First-principles data

When an intermediate of the gas-phase ligand exchange ScBr3 + TiCl4 → ScBr2Cl + TiBrCl3 (singlet, with both the old and the new bonds) is calculated with PW6B95-D3(BJ)//ωB97X-D3(BJ) (remark: not checked against measurements), the ΔH_298 with respect to the isolated reactants is -80.6 kJ/mol.

We ran harmonic transition-state theory on rev-vdW-DF2 on the Ni(CH2CHCH2)2* + H* → Ni(CH2CHCH2)* + CH3CHCH2* reaction on Al/Ni-terminated NiAl(110) predosed to 10.7 H per nm² (periodic surface cell of 0.94 square nanometres) (remark: this method missed its lab check on clean surfaces' barriers; the layer rearranges into a higher form than its reference, and a lower one may exist; may be too fast, as any rise to the separated fragments isn't counted) and found that its log10 of the forward rate constant in site⁻¹ s⁻¹ at 200 °C and unit coverages is 3.9, its log10 of the forward rate constant in site⁻¹ s⁻¹ at 300 °C and unit coverages is 5.7 and its log10 of the forward rate constant in site⁻¹ s⁻¹ at 400 °C and unit coverages is 6.9.

When diffusion of the interstitial N along the coincidence interface of Al-terminated θ-CuAl2(001) with O-terminated α-quartz SiO2(0001) (matched at 3:5 surface cells, rotated by 15°, SiO2 strained by 3.5% and -0.4%) is calculated with r²SCAN (remark: this method missed its lab check; an idealized interface; some host atoms leave their sites in the lowest form), the segregation energy referenced to the identical defect in bulk CuAl2 (negative values favor segregation) is -1.32 eV.

We ran r²SCAN+rVV10 on Al on the Si sublattice at the coincidence interface of Si-terminated CoSi2(111) against a graphene bilayer (solute on the most open Si site, interfacial coverage 1 atom / 1.10 nm², surface cells matched 3:7, rotation 10.9°, graphene strained 0.1% and 0.1%) (remark: not checked against measurements; an idealized interface, with no sites tried inside the graphene) and found that its segregation energy relative to a substitutional site in bulk CoSi2 (negative = favorable segregation) is 0.11 eV.

When Zr on Al's site in Al4Sb3As (P-43m) (an ordered alloy, with the pure elements as reservoirs) is calculated with HSE (remark: a hybrid suits this metal reservoir poorly; not checked against measurements), the ΔHf (EF = E_VBM + Eg/2) is 1.04 eV, the equilibrium charge state for a mid-gap Fermi level is 1 e, the formation energy in the +1 charge state with the Fermi level at the valence band maximum is 0.32 eV and the formation energy in the 0 charge state with the Fermi level at the valence band maximum is 1.18 eV.

When the reaction Nb-O + NH3 → Nb-NH2 + H-O of one molecule with one Nb-O bond in amorphous phase of Nb2O5 (attack at the Nb of one NbO7 unit, 2.05 Å bond taken as typical, leaving O shared by 2 Nb with a bridging angle of 110°) is calculated with r²SCAN on r²SCAN+rVV10 geometries (remark: barely checked against measurements; a learned potential made the glass; other bonds change too; probably about 0.2 eV too low, to judge by coupled cluster on molecules; the search is unsure in glasses with a metal; the attacked bond doesn't fully break), the saddle-point energy (isolated molecule + pristine glass taken as zero) is 1.71 eV.

When a nearest-neighbor Ge_Al–V_O pair in corundum (aluminum oxide) (total spin moment of 0 μB in the +3 charge state and 1 μB in the +2 charge state, with a metastable structure in the +2 charge state) is calculated with r²SCAN (remark: one charge is never the lowest (negative U); the pair isn't bound at some charges; such values missed their lab check), the Franck–Condon energy EFC in final charge state +3, from the ground-state geometry of initial charge state +2 is 1.56 eV, the SHR in charge state +3, from the geometry of charge state +2 is 28, the effective phonon energy at charge +3, +3/+2 configuration coordinate is 48 meV, the Franck–Condon energy EFC in final charge state +2, from the ground-state geometry of initial charge state +3 is 1.57 eV, the SHR in charge state +2, from the geometry of charge state +3 is 28 and the effective phonon energy at charge +2, +3/+2 configuration coordinate is 49 meV.

When an O atom (neighbours Ga at 1.85 Å (which has 4 O), In at 2.16 Å (5 O), In at 2.24 Å (3 O); 3.08 Å from the defect) at an O vacancy (charge 0; the missing O was bonded to 3 In; nearest metals In at 1.6 Å, In at 2.2 Å, In at 2.6 Å, In at 2.8 Å and Ga at 3.0 Å) in amorphous indium gallium oxide with an atomic In:Ga ratio of 3:1 (broadening width 1 eV, energies corrected to reproduce the experimental peak in ZnO) is calculated with r²SCAN with a full core hole (remark: not checked against measurements; a learned potential made the glass), the O K-edge absorption intensity at the top of peak 1 of 3 (as a cross section) is 0.99 Mb, the O K-edge absorption cross section at the 2nd of 3 peaks is 0.86 Mb and the peak absorption cross section σ_peak at the oxygen K edge (3rd peak out of 3) is 0.38 Mb.

When a Ga atom (bonded to 4 O; 3.89 Å from the defect) at interstitial H (charge -1; as H on metal; nearest metals Zn at 1.6 Å, Zn at 1.7 Å, Zn at 2.8 Å, Zn at 2.8 Å and Ga at 2.9 Å) in amorphous multicomponent oxide with In, Ga and Zn cations in a mole ratio of 1:3:6 is calculated with LAK on r²SCAN geometries (remark: such values missed their lab check; a learned potential made the glass; usually not the lowest form at this charge; includes a lasting rearrangement of the glass; the sign means little, as η is near 1), the nuclear quadrupole coupling constant C_Q of ⁷¹Ga is -10.2 MHz.

We ran r²SCAN on HSE06 geometries on a Pd_Ga center in gallium(III) nitride (charge -1, spin 1, about Cs symmetry, nucleus: Ga with 4 N at 1.95 to 1.96 Å, 5.13 Å from the atom with the most spin) (remark: the isotropic part lacks core polarization; in a test radical the isotropic part was over 25% off the all-electron value) and found that its ⁶⁹Ga isotropic hyperfine coupling is 10.8 MHz and its ⁶⁹Ga anisotropic hyperfine parameter b (A∥ = a + 2b) is 0.85 MHz.

We ran LAK on r²SCAN geometries on a Zn atom (bonded to 4 O; 3.82 Å from the defect) at an O vacancy with one H 2.3 Å away (charge -1; as H on metal; the missing O was bonded to 1 In and 3 Zn; the metals nearest to the vacant site are In at 1.9 Å, Zn at 2.0 Å, Zn at 2.2 Å, Zn at 2.2 Å and In at 3.0 Å) in amorphous indium zinc oxide with an atomic In:Zn ratio of 1:1 (remark: such values missed their lab check; a learned potential made the glass; it may ionize in a larger cell; metals trap two of the electrons, and in HSE06 such forms are almost never as stable as charge +1) and found that its nuclear quadrupole coupling constant C_Q of ⁶⁷Zn is -31.4 MHz.

When a 5-atom Pt cluster on hydroxylated monoclinic HfO2(-111), with 2.3 terminal OH and 2.3 bridging OH per nm² (most stable configuration found, no reaction with the surface) is calculated with rev-vdW-DF2 (remark: the same calculation in r2SCAN+rVV10 missed its lab check; the program warned about an electronic state; the flat form isn't level), the Eb = (E_slab + n E_atom − E_cluster/slab)/n is 4.19 eV.